At the HSE level, a slab model of the (110) surface of IrCoAl2 (thickness of about 10 Å, with substitution of the outermost Al by Si) shows a density of states within about 0.2 eV of the Fermi level of 0.195 states/eV per atom.

According to DFT-LDA, rhombohedral Sc4AgZn2Al (R-3m, rhombohedral) has a density of states within about 0.2 eV of the Fermi level of 0.818 states/eV per atom.